First-principles data

* the reaction SiH4* → SiH3* + H* on Ni/Si-terminated NiSi(111) precovered with 1.3 iPr-amd per nm², 1.54 nm² cell, iPr-amd: N,N'-diisopropylacetamidinate: optB88-vdW//rev-vdW-DF2 (remark: the same calculation in rev-vdW-DF2 missed its lab check on clean surfaces' barriers; any barrier to entering the layer is left out; no saddle was found on the path) barrier along the proposed path, relative to the gas-phase reactant -0.06 eV
* BH₃(ads) → BH₂(ads) + H(ads) on Ir(211) with 1.6 nm⁻² of preadsorbed hexafluoroacetylacetonate, 1.82 nm² cell, hfac: hexafluoroacetylacetonate: r2SCAN+rVV10//rev-vdW-DF2 (remark: the same calculation in rev-vdW-DF2 missed its lab check on clean surfaces' barriers; no saddle, as the path falls straight to the products; a reactant or product has no intact minimum; further bonds break past the saddle) barrier along the proposed path, relative to the gas-phase reactant -3.17 eV
* elementary step Si₂H₆_ad → 2 SiH₃_ad on Mo(321) with a Si precoverage of 5.4 × 10¹⁴ atoms/cm², supercell area of 1.11 nm²: rev-vdW-DF2 (remark: this method missed its lab check on clean surfaces' barriers; the barrier may be far too high, as the top wasn't joined to the reactant; no saddle, as the path falls straight to the products; further bonds break past the saddle) barrier along the proposed path, relative to the gas-phase reactant -2.11 eV
* SiH₂I₂(ads) → SiHI₂(ads) + H(ads) on Si-terminated NbSi₂(101̄2): RPBE//rev-vdW-DF2 (remark: the barrier may be far too high, as the top wasn't joined to the reactant; it probably has a faster way to split; no saddle, as the path falls straight to the products; further bonds break past the saddle) barrier along the proposed path, relative to the gas-phase reactant -0.05 eV
* the reaction AlH(CH3)2* → AlH(CH3)* + CH3* on Al/Rh-terminated RhAl(110) precovered with 15.8 Rh per nm², 1.01 nm² cell: RPBE//rev-vdW-DF2 (remark: the barrier may be far too high, as the top wasn't joined to the reactant; no saddle, as the path falls straight to the products) barrier along the proposed path, relative to the gas-phase reactant -1.87 eV
* elementary step AlH(CH₃)₂* → Al(CH₃)₂* + H* on IrAl(110) (Al/Ir termination, PF₃ precoverage 2.9 nm⁻²), supercell area of 1.02 nm²: optB88-vdW//rev-vdW-DF2 (remark: the same calculation in rev-vdW-DF2 missed its lab check on clean surfaces' barriers; no saddle, as the path falls straight to the products) barrier along the proposed path, relative to the gas-phase reactant -2.49 eV
* reaction Sc(MeCp)3* → Sc(MeCp)2* + (MeCp)* on Al/Sc-terminated Al3Sc(111) precovered with 2.0 (MeCp) per nm², supercell area of 2.03 nm²: RPBE//rev-vdW-DF2 (remark: the barrier may be too high, as the path starts above the reactants' lowest state; the surface itself rearranges; the layer rearranges into a higher form than its reference, and a lower one may exist; any barrier to entering the layer is left out; no saddle, and the path may rise further) barrier along the proposed path, relative to the gas-phase reactant 2.29 eV
* surface reaction H₂(a) → 2 H(a) on rhodium (111) precovered with 2.5 MeCp per square nanometre, supercell area of 1.57 nm²: rev-vdW-DF2 (remark: this method missed its lab check on clean surfaces' barriers; any barrier to entering the layer is left out; no saddle, as the path falls straight to the products) barrier along the proposed path, relative to the gas-phase reactant -0.03 eV
* the reaction Al(CH3)3* → Al(CH3)2* + CH3* on Ru(10-15) precovered with 5.9 Al per nm², 1.35 nm² cell: r2SCAN+rVV10//rev-vdW-DF2 (remark: the same calculation in rev-vdW-DF2 missed its lab check on clean surfaces' barriers; no saddle, as the path falls straight to the products; further bonds break past the saddle) barrier along the proposed path, relative to the gas-phase reactant -2.16 eV
* the reaction Si2Cl6* → 2 SiCl3* on Co/Si-terminated CoSi(100) precovered with 1.9 (EtCp) per nm², 1.56 nm² cell: RPBE//rev-vdW-DF2 (remark: the barrier may be far too high, as the top wasn't joined to the reactant; no saddle, as the path falls straight to the products) barrier along the proposed path, relative to the gas-phase reactant 2.23 eV
* Ru(CO)₅(ads) → Ru(CO)₄(ads) + CO(ads) on RuAl(100) (Al termination, Ru precoverage 22.3 nm⁻²), supercell area of 1.61 nm²: r2SCAN+rVV10//rev-vdW-DF2 (remark: the same calculation in rev-vdW-DF2 missed its lab check on clean surfaces' barriers; the program warned about an electronic state; the search may have missed a lower arrangement of the layer; no saddle was found on the path) barrier along the proposed path, relative to the gas-phase reactant -6.08 eV, ΔE_max of the proposed path (covered − clean surface, gas-phase reference) -4.27 eV
* reaction Si₃H₈* → SiH₃SiH₂* + SiH₃* on Si-terminated tetragonal WSi₂(112) precovered with 18.5 W per nm², supercell area of 1.24 nm²: r2SCAN+rVV10//rev-vdW-DF2 (remark: the same calculation in rev-vdW-DF2 missed its lab check on clean surfaces' barriers; the layer is metastable; no saddle, as the path falls straight to the products; a reactant or product has no intact minimum; further bonds break past the saddle) barrier along the proposed path, relative to the gas-phase reactant -7.72 eV